{"formula": "rutile tin dioxide", "case": "Hf dopant on a Sn site, charge 0, atom: Sn with 6 O at 2.05 to 2.07 Å, 3.7 Å from the defect", "xc": "PBEsol ΔSCF on r2SCAN geometries", "remark": "such values missed their lab check, which had only other elements", "binding-energy shift of the Sn 3d photoemission peak from its position in the defect-free material [eV]": -0.01}
{"formula": "diamond cubic Si", "sg": "Fd-3m", "case": "S on Si's site next to Sn on Si's site, charge 0, atom: Sn with 3 Si at 2.53 Å and 1 S at 2.63 Å, part of the defect", "xc": "r2SCAN ΔSCF", "remark": "such values missed their lab check, which had only other elements; one k-point can split like atoms by about 0.3 eV", "Sn 3d core-level shift with respect to Sn_Si in the 0 charge state [eV]": 0.44, "initial-state component of the Sn 3d XPS chemical shift, referenced to tin substituting for silicon in the 0 charge state [eV]": 0.67, "final-state relaxation contribution to the Sn 3d BE shift (reference: Sn on the Si sublattice at charge 0) [eV]": -0.23}